(10-10) Al1 N3 Sc2 surface (space group P-3m1, No. 164), film thickness 5.4 Å; PW91; VBM depth below vacuum: 5.01 eV
(110) Mg3 O4 Zn1 surface (space group P4/mmm, No. 123), film thickness 10.6 Å; PBE; VBM depth below vacuum: 4.61 eV
Ga2AsSb, (11-20) film, about 8 Å thick ({110} on the underlying cubic axes); r2SCAN; VBM depth below vacuum: 4.94 eV
In2TeS (space group Pmn21), (100) surface, 6.3 Å film; PBEsol; VBM depth below vacuum: 4.98 eV
(110) Ge1 O4 Si1 surface (space group C2221, No. 20), film thickness 14.9 Å; PBE0@PBE; VBM depth below vacuum: 9.98 eV
nickel dioxide, nanosheet, -1.5% in-plane biaxial strain; PBEsol+U; VBM depth below vacuum: 9.01 eV
Mo1 Se2 Te2 Ti1, nanosheet; revPBE; VBM depth below vacuum: 4.93 eV
(010) Al2 P1 Sb1 surface (space group Cm, No. 8), film thickness 10.4 Å; LDA; VBM depth below vacuum: 5.25 eV
M'-YTaO4 (space group P2/c), (010) surface, 16.6 Å film; HSE06@PBE; VBM depth below vacuum: 8.79 eV
hafnium diselenide, nanosheet; HSE06; VBM depth below vacuum: 5.96 eV
CdTe, (10-10) film, about 12 Å thick, with S for the outermost Te; HSE06@PBE; VBM depth below vacuum: 5.95 eV
(100) Ge1 Sc2 Te4 surface (space group I-4m2, No. 119), film thickness 8.7 Å; PBEsol; VBM depth below vacuum: 4.71 eV
GST124 (space group R3m, No. 160), nanosheet, 1L nanosheet; HSE06 (remark: doubtful); VBM depth below vacuum: 5.34 eV
boron nitride (space group P-6m2, No. 187), nanosheet, 1L nanosheet; rVV10; VBM depth below vacuum: 5.85 eV
magnesia, (110)-oriented slab, approximately 8 Å thick; PBE; VBM depth below vacuum: 5.40 eV
(110) chalcopyrite copper gallium disulfide surface, film thickness 7.6 Å; revPBE; VBM depth below vacuum: 5.24 eV